First-principles data

## Tl2Mo3Te3 [Cmcm, no. 63]
r²SCAN+rVV10 results
heat of formation: -0.22 eV atom⁻¹

## ScMgPd [P-62m, no. 189]
r²SCAN results
heat of formation: -0.61 eV atom⁻¹

## BaAu2S2 [I4_1/amd, no. 141]
r²SCAN+rVV10 results
heat of formation: -1.07 eV atom⁻¹

## Hf6OsTe2 [P-62m, no. 189]
rev-vdW-DF2 results
heat of formation: -0.45 eV atom⁻¹

## NaBiCu2Cl6 [R-3, no. 148]
r²SCAN+rVV10 results
heat of formation: -1.14 eV atom⁻¹

## HfZnAl2 [P42/mmc]
r²SCAN results
heat of formation: -0.42 eV atom⁻¹

## La2N [I4_1/amd, no. 141]
PBEsol results
heat of formation: -0.90 eV atom⁻¹

## ScMoB3 [Cmcm, no. 63]
PBEsol results
heat of formation: -0.78 eV atom⁻¹

## NaMo3Te3 [P6_3/m, no. 176]
r²SCAN+rVV10 results
heat of formation: -0.49 eV atom⁻¹

## Rb2TeS2 [Imm2, no. 44]
r²SCAN+rVV10 results
heat of formation: -0.96 eV atom⁻¹

## K5AgBi2 [R-3m, no. 166]
r²SCAN+rVV10 results
heat of formation: -0.45 eV atom⁻¹

## PbPoO3 [P41]
r²SCAN results
heat of formation: -1.11 eV atom⁻¹

## Ca5TlGe2 [I4/mcm, no. 140]
r²SCAN results
heat of formation: -0.65 eV atom⁻¹

## Ca3GeSe4 [R3m, no. 160]
r²SCAN+rVV10 results
heat of formation: -1.80 eV atom⁻¹

## NH4F [P63mc]
r²SCAN+rVV10 results
heat of formation: -0.95 eV atom⁻¹
measured: formation enthalpy -0.8015 eV/atom (solid, 298 K)

## BaCdSbH [P-3m1, no. 164]
r²SCAN results
heat of formation: -0.75 eV atom⁻¹

## AcRu2Si2 [I4/mmm]
r²SCAN results
heat of formation: -0.89 eV atom⁻¹

## Sr2RuIr4B4 [Fmmm, no. 69]
r²SCAN results
heat of formation: -0.56 eV atom⁻¹

## Zr2TaCN2 [I4/mmm]
r²SCAN results
heat of formation: -1.48 eV atom⁻¹

## BaRhBi3 [I4mm, no. 107]
r²SCAN results
heat of formation: -0.51 eV atom⁻¹

## tetragonal double perovskite Cs2AgAuCl6
r²SCAN results
heat of formation: -1.33 eV atom⁻¹

## Mg(ClO2)2 [P-1, no. 2]
r²SCAN+rVV10 results
heat of formation: -0.77 eV atom⁻¹

## Ba3BeO3Te [P6_3/mmc, no. 194]
r²SCAN results
heat of formation: -2.67 eV atom⁻¹

## Sr2SiS4 [P2_1, no. 4]
r²SCAN results
heat of formation: -1.82 eV atom⁻¹

## Cs2NaInF6 [Fm-3m, no. 225]
HSE06 results
heat of formation: -2.85 eV atom⁻¹

## ScThB2N2 [Amm2, no. 38]
r²SCAN results
heat of formation: -1.30 eV atom⁻¹

## NaDyPb2 [P4/mmm, no. 123]
r²SCAN results
heat of formation: -0.41 eV atom⁻¹

## LaNiO3 [R-3c, no. 167]
r²SCAN+U results
heat of formation: -2.48 eV atom⁻¹

## BaAuGe [Imm2, no. 44]
r²SCAN results
heat of formation: -0.72 eV atom⁻¹

## CaTeI [P2_1/c, no. 14]
r²SCAN+rVV10 results
heat of formation: -1.47 eV atom⁻¹

## cubic double perovskite Ba2YBiO6
r²SCAN+rVV10 results
heat of formation: -2.74 eV atom⁻¹

## ZnGeN2 [C222, no. 21]
HSE06 results
heat of formation: -0.23 eV atom⁻¹